Q: What does r²SCAN give for an O atom (bonded to 4 In and 1 Zn; 2.56 Å from the defect) at an O vacancy holding one H (charge +1; as H on metal; the missing O was bonded to 2 In and 1 Ga; nearest metals Ga at 1.8 Å, In at 2.0 Å, In at 2.4 Å, Zn at 3.2 Å and Zn at 3.3 Å) in InGaZnO$_{4}$ quenched into the amorphous state at 3 K ps⁻¹ (remark: not checked against measurements; a learned potential made the glass; without the cell's charged background, about 0.2 eV higher per unit of positive charge; with the core hole its sign may differ)?
A: The O 1s binding energy shift without final-state effects, relative to the O average in the defect-free film is 0.40 eV and the initial-state chemical shift of the O 1s XPS binding energy from the same atom's defect-free value is 0.37 eV.